Computed values

compound  system  method  remark  result
4H-SiC  defect pair of vanadium substituting for silicon and fluorine substituting for carbon, 4H polytype, charge -1, spin 3/2, on the hexagonal site of Si and the quasi-cubic site of C, about Cs symmetry, nucleus: C with 3 Si at 1.84 Å and 1 V at 2.04 Å, 2.04 Å from the atom with the most spin  r2SCAN on HSE06 geometries  in a test radical the isotropic part was over 25% off the all-electron value  carbon-13 contact hyperfine coupling -9.20 MHz; b(¹³C) (where A∥ = a + 2b) -0.35 MHz
cubic diamond (C)  defect pair of a carbon vacancy and a substitutional tin impurity, charge +1, spin 1/2, about C2h symmetry, nucleus: C with 4 C at 1.51 to 1.56 Å, 1.51 Å from the atom with the most spin, mean of 4 alike  PBEsol on HSE06 geometries  not a gapped ground state in this method  carbon-13 contact hyperfine coupling -4.75 MHz; b(¹³C) (where A∥ = a + 2b) 1.25 MHz; integrated spin magnetization in the atom's Voronoi volume 0.006 electrons